DFT results

formula, system, functional, remark, vacuum-referenced C 1s core-level binding energy calibrated against one experimental peak [eV]
α-cristobalite SiO2(101) with OSiMe3 and OH coverages of 2.4 and 2.4 nm⁻², surface C atom (bonded to 3 H and Si; 1.9 Å below the surface's top heavy atom; one of 2 alike), PBEsol ΔSCF on r2SCAN+rVV10 geometries, "its lab check passed, but had no case like this; one of several forms of this termination", 288.60